Computed values

Q: What does r²SCAN give for C on Si's site near the interface of SiO2 on Si0.75Ge0.25(001) strained to Si (3.5 Å into the Si0.75Ge0.25 from interface 1) (remark: one site in one model; shallow levels aren't counted)?
A: The stable charge state q for E_F anywhere in the Si0.75Ge0.25 band gap is 0.00 e.